DFT results

The reaction O-H* + Sn(OMe)4 → O-Sn(OMe)3* + MeOH (first ligand exchange) on α-cristobalite SiO2(101) at a hydroxyl coverage of 4.9 nm⁻² (one OH per silanol Si) (1.63 nm² cell) was studied in r2SCAN+rVV10, where its final-state Sn–O bond length (new bond) equals 1.97 Å.